Calculated properties

Crystal, Space group, Functional, Reflectivity at 450 nm [%], Reflectivity at 550 nm [%], Reflectivity at 633 nm [%], Reflectivity at 650 nm [%]
BaSrPtSi, R3m, r2SCAN+rVV10, 43, 50, 58, 59
tetragonal La2PtCu3As4, No. 115, r²SCAN, 51, 52, 52, 52
CaGeSi, P2/m, r²SCAN, 51, 45, 42, 42
tetragonal LaCo2B2C, No. 139, r²SCAN, 52, 57, 56, 56
tetragonal ordered Mg0.2Zn0.8Pt3, No. 123, r²SCAN, 63, 68, 62, 63
Y2InAl2, Cmmm, r²SCAN, 54, 52, 55, 56
rhombohedral SrRh2Ga, No. 166, r²SCAN, 53, 60, 62, 61
NbNiB2, Pnma, r²SCAN, 47, 49, 49, 50
tetragonal YIr4Si2, No. 136, r²SCAN, 59, 52, 52, 52
tetragonal NiRhSn, No. 129, r²SCAN, 47, 53, 55, 55
tetragonal Ir3ZnAl2, No. 123, r²SCAN, 42, 44, 44, 44
orthorhombic La2CuZn5, No. 63, r²SCAN, 57, 59, 60, 61
tetragonal Sr2AgGa4Sn3, No. 115, r²SCAN, 57, 57, 60, 61
monoclinic HfTa5C5, No. 12, r²SCAN, 47, 50, 49, 49
tetragonal ZrNiGe2, No. 129, r²SCAN, 49, 53, 52, 53
La2Au7Al12, P-3, r²SCAN, 57, 60, 59, 59
cubic MgZrRhPd, No. 216, r²SCAN, 45, 41, 40, 40
tetragonal BaSr2CaAu, No. 123, r²SCAN, 53, 58, 55, 56
rhombohedral AgIn3Sn2S8, No. 160, r²SCAN, 28, 25, 26, 26
hexagonal ZrTa2B6, No. 191, r²SCAN, 48, 62, 67, 68
cubic Ta6MnIn, No. 200, r²SCAN, 57, 63, 66, 65
hexagonal YAlGe, No. 187, r²SCAN, 48, 59, 62, 61
hexagonal CaAu4Zn6, No. 187, r²SCAN, 79, 81, 80, 81
tetragonal LuCoGa5, No. 123, r²SCAN, 63, 52, 51, 51
rhombohedral Sc4Pt3Ga, No. 166, r²SCAN, 28, 39, 52, 55
tetragonal TiVMnN, No. 107, r²SCAN, 50, 49, 49, 49
Sr2Rh3Pt, R-3m, r²SCAN, 52, 65, 69, 70
monoclinic Mg8GaSn2, No. 12, r²SCAN, 75, 71, 70, 70
tetragonal AcFePH, No. 129, r²SCAN, 33, 37, 40, 42
SrRh2SiP, I4mm, r²SCAN, 45, 47, 48, 50
tetragonal Hf3NbZn2, No. 123, r²SCAN, 52, 50, 51, 51
orthorhombic CaZn3In, No. 67, r²SCAN, 50, 61, 62, 64